First-principles data

We ran r²SCAN on Co_i in triclinic nickel palladium silicide Ni7PdSi8 [P-1, no. 2] and found that its change of the cell's net moment with one Co atom added is 0.00 μB.
We ran r²SCAN on Co_i in hexagonal intermetallic WCo7 [P-6m2, no. 187] and found that its change of the cell's net moment with one Co atom added is 14.31 μB.
We ran r²SCAN on interstitial Co in Ca2GdO3 [P-3m1] and found that its change of the cell's net moment with one Co atom added is 1.66 μB.